Calculated properties

bare rutile TiO2(110), etch step *OH + *OH → *O + H2O(g) (H2O forming from OH and a neighbouring OH; once the site has reacted with 2 HF), 1.15 nm² cell / rev-vdW-DF2//r²SCAN+rVV10 (remark: not checked against measurements; sensitive to the slab's thickness; the initial surface may have a lower form) / activation barrier: 1.22 eV / reverse barrier (from the adsorbed products): 0.82 eV
HF2⁻-induced Si–N scission of Si(NHSiH3)(OSiH3)(OH)-NHSiH3 (SiON cluster model) in water, 3 further explicit waters, etchant at 1 mol/L, associative path / PBE0-D3(BJ)/SMD//B3LYP-D4 (remark: this method missed its lab check) / Gibbs energy of the third transition state relative to the separated reactants (Si-N breaks, 25 °C): 18.3 kJ/mol / Gibbs energy of the product complex relative to the separated reactants (25 °C): -18.3 kJ/mol